Calculated properties

Task: estimate the optB88-vdW//rev-vdW-DF2 result for CH3 on I-precovered Ir(111) (5.8 I/nm²) (1.03 nm² cell) (remark: the same calculation in rev-vdW-DF2 missed its lab check on clean surfaces).
Answer: binding energy to the surface (negative if bound) -2.13 eV and shift in adsorption energy vs. the clean surface (positive if weaker) 0.07 eV

Q: What does r2SCAN+rVV10 give for atomically adsorbed hydrogen on bare β-Ga2O3(010) (coverage 0.73 per nm²) (remark: not checked against measurements; a self-trapped state could be lower; the gap nearly closes, so it's sensitive to the cell and method; the surface is metastable, as it has a lower form)?
A: The ΔE_ads (negative means binding) is -2.49 eV and the adsorption energy per half H2 molecule consumed, free H2 as reference is -0.15 eV.

Q: What does rev-vdW-DF2//r2SCAN+rVV10 give for MeOH adsorbed on a free sheet of graphene (coverage 0.77 per nm², intact)?
A: The ΔE_ads (negative means binding) is -0.19 eV.

Q: What does vdW-DF2 give for di-sec-butylamine adsorbed on bare Cu(111) (coverage 0.67 per nm², intact) (remark: the same calculation in r2SCAN+rVV10 missed its lab check)?
A: The ΔE_ads (negative means binding) is -0.73 eV.

Q: What does HSE06-D3//r2SCAN+rVV10 give for Al2Cl6-adsorbed hydroxylated α-Al2O3 (0001) surface, 15.3 bridging OH groups/nm² (coverage 0.73 per nm², intact) (remark: not checked against measurements; partly dissociated, with a bond stretched by over 18%)?
A: The ΔE_ads (negative means binding) is -3.56 eV.

Task: estimate the HSE06-D3//r2SCAN+rVV10 result for SiH(NMe2)3 adsorbed on hydroxylated wurtzite ZnO(10-10), with 3.0 terminal OH, 3.0 bridging OH and 3.0 H2O per nm² (coverage 0.75 per nm², intact) (remark: not checked against measurements).
Answer: ΔE_ads (negative means binding) -0.81 eV

Q: What does RPBE-D3//r2SCAN+rVV10 give for Mo(C6H6)2 on the (0001) face of β-Si3N4 with surface densities of 6.0 nm⁻² F and 6.0 nm⁻² NH (coverage 0.67 per nm², intact) (remark: not checked against measurements)?
A: The ΔE_ads (negative means binding) is -0.49 eV.

Task: estimate the HSE06-D3//r2SCAN+rVV10 result for benzene adsorbed on a free monolayer of MoS2 (coverage 0.72 per nm², intact) (remark: not checked against measurements).
Answer: ΔE_ads (negative means binding) -0.70 eV